When Ni3Ge2 [Pnma] is calculated with DFT (r2SCAN), the average QTAIM charge of Ni is -0.12 e and the average QTAIM charge of Ge is 0.19 e.
When Na6OBr4 [R-3c] is calculated with DFT (r2SCAN), the mean atomic volume is 24 Å^3/atom.
We ran DFT (r2SCAN) on Pd12CoFe6 [R-3] and found that its 3d orbital population per Fe atom (occupied states) is 6.5, its occupied Fe 3d band center relative to the Fermi level is -3.50 eV, its 3d orbital population per Co atom (occupied states) is 7.6, its occupied Co 3d band center relative to the Fermi level is -2.74 eV, its 4d orbital population per Pd atom (occupied states) is 9.3 and its occupied Pd 4d band center relative to the Fermi level is -3.18 eV.
When V3O7 [I4/mmm] is calculated with hybrid DFT (HSE06), the calculated energy gap for one spin direction is 3.18 eV.
We ran DFT (r2SCAN) on AlInCu2Rh2Zr2 [P-4m2] and found that its real part of the dielectric function at 633 nm is 7.8 and its Im(ε) at 633 nm is 11.
When HfTiZn4 [F-43m] is calculated with DFT (r2SCAN), the formation enthalpy is -0.3 eV per atom.
When Fe4WSc [F-43m] is calculated with r²SCAN with spin–orbit coupling, the μ_orb of Sc (spins ∥ a) is -0.015 μB, the μ_orb of W (spins ∥ a) is 0.091 μB and the μ_orb of Fe (spins ∥ a) is 0.057 μB.
We ran DFT (r2SCAN) on Al8Cu4Er [I4/mmm] and found that its width of the photon-energy range with hyperbolic dispersion is 0.00 eV and its mean imaginary dielectric constant ε₂ due to interband transitions at wavelengths of 800 to 2500 nm is 60.